Computed values

Calculations on InSb (F-43m) with Hg on 3.12% of the In sites (4.5×10²⁰ cm⁻³) (periodic array of neutral dopants, at the undoped r2SCAN+rVV10 lattice, no spin-orbit coupling) with LAK on r²SCAN geometries (remark: not checked against measurements) yield a dopant scattering potential for holes (rms matrix element times cell volume, between states 0.48 Å⁻¹ apart and 0.25 eV from the band edge) of 80 eV Å³.

Calculations on the band of the wag of CH2 bonded to two C (mixed with the twist of CH2 bonded to C and N; rock of CH2 bonded to C and N; the lower in wavenumber of 2 such; one mode per cell) at the reacting site after the step O-H* + SiMe3(NC4H8) → O-SiMe2(NC4H8)* + CH4 on SiO2(101) (α-cristobalite, 4.9 single silanols/nm²) (1.6 nm² per periodic cell) with PBEsol (remark: not checked against measurements; the product may have lower forms; rough, from few k-points) yield an infrared intensity (per cell, summed over both in-plane directions) of 8.4 km/mol.

With HSE06 ΔSCF on r²SCAN+rVV10 geometries, we obtain for a surface Al atom (bonded to 5 O, and to S of the adsorbate; 2.0 Å below the adsorbate-free surface's top heavy atom) beside intact adsorbed HexSH on OH-terminated amorphous Al2O3 (7.2 OH nm⁻²) (0.45 nm⁻² coverage) (remark: its lab check passed, but had no case like this; one small patch, and a learned potential made the glass; the surface is metastable, as it has a lower form) a core-level Al 2p3/2 binding-energy shift (relative to the substrate's own line) of 0.57 eV.

With r²SCAN, we obtain for silicon diffusing by the vacancy mechanism in gold dialuminide [Fm-3m, cubic] (replacing aluminum, with an aluminum-site vacancy as its partner) a Bader charge of Si (at the transition state) of 0.43 e, a magnetic moment of Si (at the transition state) of 0 μB, a relaxation volume (at the transition state) of 0.0 Å³, a shortest Si-Au distance (at the transition state) of 2.39 Å and a shortest Si-Al distance (at the transition state) of 2.95 Å.

Calculations on an O atom (of a hydroxyl; neighbours Zn at 1.97 Å (which has 4 O), Zn at 2.01 Å (4 O), Zn at 2.06 Å (4 O); H at 1.006 Å; 1.01 Å from the defect) at interstitial H (charge +1; as a hydroxyl; nearest metals Zn at 2.2 Å, Zn at 2.3 Å, Zn at 2.4 Å, Zn at 2.5 Å and Zn at 2.6 Å) in amorphous In-Zn oxide (In:Zn = 1:5) with HSE06 on r²SCAN geometries (remark: such values missed their lab check; a learned potential made the glass) yield a quadrupole coupling C_Q of ¹⁷O of -3.17 MHz and a field-gradient asymmetry η of 0.56.

With HSE06, we obtain for N on O's site near the interface of SiO2 on Si3N4 (0.3 Å into the amorphous SiO2 from interface 2, at a site bonded to 2 Si, Fermi level at the VBM of amorphous Si3N4, against N2 molecules and O2 molecules) (remark: one site in one model; not checked against measurements) a formation energy (charge +1) of 6.45 eV, a formation energy (charge 0) of 5.33 eV and a formation energy (charge -1) of 5.77 eV.

With r²SCAN, we obtain for an O atom (bonded to 2 Ga and 1 Zn; 3.28 Å from the defect) at interstitial H (charge -1; as a hydroxyl; nearest metals Ga at 2.5 Å, Zn at 2.6 Å, Ga at 2.7 Å, Zn at 2.8 Å and Ga at 3.0 Å) in amorphous gallium zinc oxide with an atomic Ga:Zn ratio of 5:1 (remark: such values missed their lab check; a learned potential made the glass; metals trap two of the electrons) a quadrupole coupling C_Q of ¹⁷O of 5.77 MHz and a field-gradient asymmetry η of 0.42.

With r²SCAN+rVV10, we obtain for the reaction Zn* + SMe2(g) → Zn(SMe2)* at a top Zn atom (originally bonded to 4 Cl) on ZnCl2(100) (δ polymorph) (1.82 nm² slab cell) (remark: not checked against measurements) a reaction energy of the ligand's uptake of -0.74 eV.

With r²SCAN with HSE06 band edges + a polaron self-interaction correction, we obtain for Ag on Al's site in Al7BN8 [Cm] (an ordered alloy, on the 4b site with 4 N neighbours at a mean 1.90 Å, with the pure elements as reservoirs) (remark: not checked against measurements) a formation energy with Fermi level in mid gap of 6.97 eV and a most stable charge with Fermi level in mid gap of -1 e.

With PBE0-D3(BJ)//ωB97X-D3(BJ), we obtain for the gas-phase electron-impact dissociative ionization BCl2(NiPr2) + e⁻ → Cl⁺ + BCl(NiPr2) + 2e⁻ (remark: not checked against measurements) a thermochemical threshold energy at 0 K of 17.94 eV.

With transition-state theory on r²SCAN+rVV10, we obtain for a single Ge adatom on monolayer 1T-PtS2 (remark: this method missed its lab check on barriers; the program warned about an electronic state) a rate per path of hopping in the easiest direction (25 °C) of 2.7e+10 s⁻¹ and a rate per path of hopping in the easiest direction (100 °C) of 6.5e+10 s⁻¹.

With r²SCAN+rVV10, we obtain for nonpolar layered hexagonal Al0.67Sc0.33N with its layers held flat and zinc substituting for 8.33% of the cations and oxygen for 8.33% of the anions (zero external stress, random alloy modelled by one Al28Sc16Zn4N44O4 SQS) a mean Bader charge of Al of 2.51 e, a mean Bader charge of Sc of 1.90 e, a mean Bader charge of Zn of 1.14 e, a mean Bader charge of N of -2.25 e and a mean Bader charge of O of -1.49 e.